gas-phase reaction HfCl4(OH2) → HfCl4 + H2O / a collision-limit estimate on r2SCAN-D4//PBE0-D3(BJ) (remark: not checked against measurements) / log₁₀ of the upper-bound high-pressure-limit rate coefficient in s⁻¹ at 200 °C 9.6 / log₁₀ of the upper-bound high-pressure-limit rate coefficient in s⁻¹ at 300 °C 10.7 / log₁₀ of the upper-bound high-pressure-limit rate coefficient in s⁻¹ at 400 °C 11.5
quartz (SiO2) (P3_221), complex formed by As substituting for Si and P substituting for Si, charge -1, spin 1/2, about C1 symmetry, nucleus: Si with 4 O at 1.59 to 1.63 Å, 3.11 Å from the atom with the most spin / hybrid DFT (HSE06) (remark: this charge is never the stable one; the isotropic part lacks core polarization) / ²⁹Si A-tensor principal component of least magnitude -13.3 MHz / ²⁹Si principal hyperfine coupling constant (intermediate in magnitude) -13.5 MHz / ²⁹Si HF tensor principal value Aii (largest in magnitude) -17.3 MHz
isolated neutral Ne–Ge atom pair, lowest electronic state found, spin-unrestricted / scalar-relativistic r2SCAN / mean-square total spin ⟨S²⟩ at a distance of 0.15 Å 0.00 / mean-square total spin ⟨S²⟩ at a distance of 0.2 Å 0.00 / mean-square total spin ⟨S²⟩ at a distance of 0.25 Å 2.01 / mean-square total spin ⟨S²⟩ at a distance of 0.3 Å 2.01 / mean-square total spin ⟨S²⟩ at a distance of 0.35 Å 2.00 / mean-square total spin ⟨S²⟩ at a distance of 0.4 Å 2.00
gas-phase dissociative ionization e⁻ + ZnMe(NEt2) → ZnMe⁺ + NEt2 + 2 e⁻ / PBE0-D3(BJ)//ωB97X-D3(BJ) (remark: not checked against measurements) / 0 K thermochemical threshold energy 10.21 eV
Zn/W co-substituted ZrO2 (monoclinic, P21/c) with cation fractions of 3.12% and 3.12%, respectively, stress-free, one quasi-random Zr30ZnWO64 cell / DFT (LDA) (remark: not checked against measurements) / mean optical dielectric constant 5.39
ZnCl on the (0001) surface of ruthenium / r2SCAN+rVV10//rev-vdW-DF2 (remark: the same calculation in rev-vdW-DF2 missed its lab check; some starts fell apart, so it may be short-lived) / formation energy E_f with respect to solid zinc and gaseous HCl and H2 -1.72 eV
InGaZnO4 (amorphous, low density, 5.53 g/cm³), O atom (bonded to 1 In and 2 Ga; 3.82 Å from the defect) at an O vacancy holding one H (charge -1; as H on metal; the missing O was bonded to 1 Ga and 2 Zn; nearest metals Zn at 1.8 Å, Zn at 2.5 Å, Ga at 2.7 Å, Zn at 3.4 Å and Ga at 3.8 Å) / DFT (r2SCAN) (remark: not checked against measurements; a learned potential made the glass; metals trap two of the electrons, and in HSE06 such forms are almost never as stable as charge +1; without the cell's charged background, about 0.2 eV higher per unit of positive charge; with the core hole its sign may differ) / initial-state chemical shift of the O 1s binding energy from its mean in the defect-free film 0.10 eV / initial-state chemical shift of the O 1s XPS binding energy from the same atom's defect-free value -0.01 eV
In-Ga-Zn oxide (amorphous, 1:1:4 metal atomic ratio), Zn atom (bonded to 4 O; 2.51 Å from the defect) at interstitial H (charge +1; as a hydroxyl; nearest metals Ga at 2.5 Å, Zn at 2.5 Å, Zn at 2.6 Å, Zn at 2.7 Å and In at 2.8 Å) / DFT (r2SCAN) (remark: not checked against measurements; a learned potential made the glass; without the cell's charged background, about 0.2 eV higher per unit of positive charge; with the core hole its sign may differ) / initial-state chemical shift of the Zn 1s binding energy from its mean in the defect-free film 0.14 eV / initial-state chemical shift of the Zn 1s XPS binding energy from the same atom's defect-free value 0.12 eV